According to DFT-PBEsol, a neutral N vacancy in V3SiN in Cmcm (N-rich) has a formation enthalpy of 2.98 eV.

At the r²SCAN+rVV10 level, zirconium tritelluride in P21/m, no. 11 shows a bulk modulus of 33 GPa.